Calculated properties

| compound | space group | system | theory | remark | result |
|---|---|---|---|---|---|
| clean wurtzite ZnO(10-10) | - | ordered monolayer of the alcohol C8H18O (R-OH → RO* + H*, R = octyl, H* on a surface anion) | BEEF-vdW on rev-vdW-DF2 geometries | this kind of calculation missed its lab check; at one density or more, protons moved, so the layer isn't quite the equation's product | packing density with the lowest energy per molecule (out of 2.98, 3.98 and 4.47) 3.98 molecules/nm² |
| wurtzite AlN | - | substitutional Hf on the Al site adjacent to a missing Al atom, charge -1, spin 1/2, about C1 symmetry, nucleus: Hf with 5 N at 1.93 to 2.54 Å, part of the defect, 4.3 Å from the atom with the most spin | DD-PBE0 on HSE06 geometries | - | net spin on the atom (in its Voronoi cell) 0.001 electrons |
| shorted MIM structure with VN(001) plates and a (001)-oriented P4mm PbZr0.5Ti0.5O3 insulator | - | 17 cation planes thick, ending in (Zr,Ti)O2, ordered alloy, rock-salt VN strained to fit the film, abrupt single-domain model | r2SCAN+rVV10 | this method missed its lab check; sensitive to spin; carriers spilled into the film in r2SCAN+rVV10, so barriers and fields reflect a pinned band edge, not the interface; includes any change in the interface's bonding | change in the electron barrier on polarization switching (pointing away from the electrode minus toward it) 0.84 eV; effective screening length 0.048 Å |
| the reaction CH3CH(CH3)OH* → CH3CH(CH3)O* + H* on Ir(111) precovered with 2.5 Me-amd per nm² | - | 1.61 nm² cell, Me-amd: N,N'-dimethylacetamidinate | r2SCAN+rVV10//rev-vdW-DF2 | the same calculation in rev-vdW-DF2 missed its lab check on clean surfaces' barriers; any barrier to entering the layer is left out | energy of the transition state relative to the gas-phase reactant -0.22 eV |
| Si0.5Ge0.5(100)-(2×1), with one H on each dimer atom, then modified (H replaced by F: 6.5 per nm²) | - | recoil ejection of F from the surface, kick along the outward normal to the F atom, which has 1 F-Si bond to the surface and is outermost, 1.22 nm² cell at 0 K, one trajectory after a recoil of 4.745 eV | r2SCAN molecular dynamics | may be off, as the trajectory didn't conserve energy well | angle of its flight from the normal (as the F3Si comes clear) 24 degrees; kinetic energy of its lateral motion (as the F3Si comes clear) 0.04 eV; kinetic energy of its rotation and vibration (as the F3Si comes clear) 0.69 eV; kinetic energy of the slab (as the F3Si comes clear) 0.09 eV; largest displacement in the slab (as the F3Si comes clear) 0.23 Å |
| hydroxylated alpha-phase Al2O3 (0001) with 15.3 × 10¹⁴ bridging OH groups per cm² | - | N atom (in a molecule with no bond to the surface; bonded to 2 C and Hf; one of 4 alike) of intact adsorbed Hf(NEt2)4, coverage 0.73 per nm² | r2SCAN ΔSCF on r2SCAN+rVV10 geometries | its lab check passed, but had no case like this | core-level N 1s binding energy (from the vacuum level of the adsorbate-free surface, calibrated to one measured line) 401.89 eV |
| CuAu-ordered Ga0.5Al0.5As | - | substitutional K on the Ga site, an ordered alloy | HSE06 | a charge may not be stable | transition level above valence band (0/-1) 0.82 eV; transition level below conduction band (0/-1) 1.03 eV; transition level above valence band (-1/-2) 0.92 eV; transition level below conduction band (-1/-2) 0.93 eV |
| the reaction NH3* → NH2* + H* on Ru(0001) precovered with 6.9 Cl per nm² | - | 1.02 nm² cell | r2SCAN+rVV10//rev-vdW-DF2 | the same calculation in rev-vdW-DF2 missed its lab check on clean surfaces' barriers | activation barrier from the adsorbed reactant 1.78 eV; reverse activation barrier from the separately adsorbed products 1.08 eV; energy of the transition state relative to the gas-phase reactant 0.51 eV; energy of the transition state less that on the clean surface, both relative to the gas 0.57 eV |
| isolated Al adatom on clean anatase TiO2(101) | - | - | transition-state theory on HSE06//r2SCAN+rVV10 with r2SCAN+rVV10's prefactor | the same calculation in r2SCAN+rVV10 missed its lab check on barriers; the adatom is metastable, as it's lower once it enters or rearranges the surface; it lies within the top layers, so is no ordinary adatom; the program warned about an electronic state | rate per path of hopping in the second easiest direction (25 °C) 5.9e-15 s⁻¹; rate per path of hopping in the second easiest direction (100 °C) 2.5e-09 s⁻¹; rate per path of hopping in the second easiest direction (250 °C) 0.0068 s⁻¹; rate per path of hopping in the second easiest direction (400 °C) 26 s⁻¹ |
| the aqueous cleavage of the Si-O bond of SiF3-OAl(OH)3⁻ (a cluster model of a silicate of Al) by water (helped by H3PO4) | - | 3 further explicit waters, etchant at 1 mol/L, associative path | ωB97M-V/SMD//B3LYP-D4 | this method missed its lab check; the vibrations don't confirm a saddle; the metal has fewer neighbors than in many solids, so may react far more easily than its film; the metal may hold too few waters; forms with a further bridge, which can be much lower, were left out | gas-phase electronic part of the Gibbs energy barrier at 25 °C -46.3 kJ/mol; continuum solvation part of the Gibbs energy barrier at 25 °C 84.7 kJ/mol; zero-point part of the Gibbs energy barrier at 25 °C -2.8 kJ/mol; thermal enthalpy part of the Gibbs energy barrier at 25 °C -1.7 kJ/mol; entropic (-TΔS) part of the Gibbs energy barrier at 25 °C 3.1 kJ/mol |
| amorphous In-Ga-Zn-O (In:Ga:Zn = 5:1:6) | - | Ga atom (neighbours O at 1.85, 1.86 and 1.93 Å; H at 1.58 Å; nearest metal In at 3.05 Å; 1.58 Å from the defect) at an O vacancy holding one H (charge +1; as H on metal; the missing O was bonded to 2 In and 1 Ga; nearest metals Ga at 1.8 Å, In at 2.5 Å, In at 2.5 Å, Zn at 3.2 Å and In at 3.6 Å) | HSE06 on r2SCAN geometries | such values missed their lab check; a learned potential made the glass | quadrupole coupling C_Q of ⁷¹Ga -20.8 MHz; field-gradient asymmetry η 0.78 |
| gas-phase silylation Cu(dmap)2 + SiHCl3 → Cu(SiCl3)(dmap) + Hdmap | - | Hdmap: 1-dimethylamino-2-propanol, dmap: 1-dimethylamino-2-propoxide | r2SCAN-D4//ωB97X-D3(BJ) | not checked against measurements | reaction enthalpy at 298 K 75.9 kJ/mol |
| gas-phase reaction of CpNi(allyl) with SiCl(CH3)3 to give CpNiCl and Si(CH2CHCH2)(CH3)3 | - | - | r2SCAN-D4//ωB97X-D3(BJ) | not checked against measurements | activation enthalpy at 298 K (from separated reactants, triplet path) 159.3 kJ/mol |
| shorted metal-ferroelectric-metal structure of Pca2_1 HfO2(001) with B-terminated ZrB2(0001) as top and bottom electrodes | - | 8 cation planes thick, AlB2-type ZrB2 strained to fit the film, abrupt single-domain model, polarization counted from cubic fluorite | LDA on r2SCAN+rVV10 geometries | not checked against measurements | out-of-plane electric field in the film (negative if it opposes the polarization) 6.1 MV/cm |
| Au | Fm-3m | diffusion of the Re_Au-v_Au complex, path: the lowest for long-range travel | r²SCAN | the same calculation in PBEsol missed its lab check | lowest principal value of the saddle's elastic dipole less the ground state's orientation average (positive if it expands the crystal) 2.2 eV; middle principal value of the saddle's elastic dipole less the ground state's orientation average (positive if it expands the crystal) 3.0 eV; highest principal value of the saddle's elastic dipole less the ground state's orientation average (positive if it expands the crystal) 9.1 eV |
| Hf | P63/mmc | vacancy-mediated Na diffusion, on Hf's site, paired with a vacancy of Hf | RPBE on r2SCAN geometries | not checked against measurements | migration barrier (in all three dimensions) 1.02 eV; top of the highest hop in which the guest moves (above the lowest guest-vacancy pair) 0.40 eV; solute-vacancy binding energy (positive if they attract) 0.19 eV |
| amorphous indium-zinc oxide (1:2 In:Zn) | - | O atom (bonded to 1 In and 3 Zn; 3.16 Å from the defect) at an O vacancy holding one H (charge -1; as H on metal; the missing O was bonded to 4 Zn; nearest metals Zn at 1.6 Å, Zn at 1.6 Å, Zn at 1.8 Å, Zn at 2.1 Å and Zn at 3.3 Å) | HSE06 on r2SCAN geometries | such values missed their lab check; a learned potential made the glass; it may ionize in a larger cell; metals trap two of the electrons, and in HSE06 such forms are almost never as stable as charge +1 | quadrupole coupling C_Q of ¹⁷O -1.59 MHz |
| aqueous-phase scission of the tantalum–oxygen bond in TaO(OH)2-OTaO(OH)2 (a molecular model for Ta2O5) by the HF2⁻ ion | - | 4 further explicit waters, etchant at 1 mol/L, a path on which the metal first binds the new group | ωB97M-V/C-PCM//B3LYP-D4 | this method missed its lab check; includes the metal's uptake of water; the metal may hold too few waters; forms with a further bridge, which can be much lower, were left out | Gibbs energy of the reactant complex relative to the separated reactants (25 °C) -153.2 kJ/mol; Gibbs energy of the first transition state relative to the separated reactants (Ta-F forms, 25 °C) -106.5 kJ/mol; Gibbs energy of the first intermediate relative to the separated reactants (with the bond whole and a new group other than water on the metal, 25 °C) -192.7 kJ/mol; Gibbs energy of the second intermediate relative to the separated reactants (with the bond whole and a new group other than water on the metal, 25 °C) -218.9 kJ/mol; Gibbs energy of the third transition state relative to the separated reactants (2 H transfers, 25 °C) -164.2 kJ/mol; Gibbs energy of the third intermediate relative to the separated reactants (with the bond whole and a new group other than water on the metal, 25 °C) -201.6 kJ/mol |
| amorphous gallium-zinc oxide (1:1 Ga:Zn) | - | Zn atom (bonded to 4 O at 1.88 to 2.12 Å), defect-free, quenched sample 6 | r2SCAN with semicore states | such values missed their lab check; a learned potential made the glass | quadrupole coupling C_Q of ⁶⁷Zn 27.5 MHz |
| Ta on Ru's site in amorphous Ru80P20 | - | mean over sites | r²SCAN | a learned potential made the glass | Bader charge of Ta 1.44 e; Bader volume of Ta 12.5 Å³; magnetic moment of Ta 0 μB; distance from Ta to its nearest atom 2.56 Å |
| InGaZnO4 in the R3m structure with 11.1% Ge occupancy of the Zn positions (dopant density 1.4×10²¹ cm⁻³) | - | crystal with Ga and Zn in separate layers, periodic array of neutral dopants, at the undoped r2SCAN lattice, site symmetry m, no spin-orbit coupling | LAK on r2SCAN geometries | the same calculation in HSE06 missed its lab check | theoretical change in the band gap (undoped host with as many electrons in jellium) 0.033 eV; rise of the absorption edge (undoped host with as many electrons in jellium) 1.894 eV; optical effective mass (undoped host with as many electrons in jellium) 0.623 m_e; unscreened plasma energy (undoped host with as many electrons in jellium) 2.46 eV |
| third intermediate, OH⁻(aq) cleavage of Si-N in Si(OH)3-NH2 (Si₃N₄ cluster) | - | 2 further explicit waters, etchant at 1 mol/L, associative path; at this point: adduct | B3LYP-D4/C-PCM | - | Si-N distance (bond to the leaving group) 2.075 Å |
| amorphous SiO2 with 4.1 OH per nm² | - | etch step (*O)SiF3 + HF(g) + iPrOH(g) → *OH + CH3(CH(CH3)(OH))(g) + SiF4(g) (HF breaking the last Si-O back bond, with iPrOH as the proton's relay; once the site has reacted with 2 HF), at the Si that starts bonded to F at 1.56, F at 1.57, F at 1.57 and O at 1.60 Å, whose 1.60 Å bond breaks, 1.45 nm² cell | r2SCAN+rVV10 | not checked against measurements; one patch of a glass that a learned potential made; one site of one small amorphous model; the surface is metastable, as it has a lower form | co-adsorption energy of both molecules before reaction (negative if bound) -1.43 eV; reaction energy (from the separated reactants to the separated products) -0.20 eV; reaction energy (from the separated reactants to the adsorbed products, before desorption) -0.82 eV; desorption energy of both gaseous products 0.62 eV |
| β-Ga2O3 | C2/m | Ca on Ga's site next to F on O's site, charge 0, on the O site with 3 Ga at 1.84 to 1.94 Å and the Ga site with 6 O at 1.94 to 2.07 Å, atom: Ca with 5 O at 2.15 to 2.31 Å and 1 F at 2.25 Å, part of the defect | r²SCAN | - | Bader charge of Ca (ground state) 1.57 e |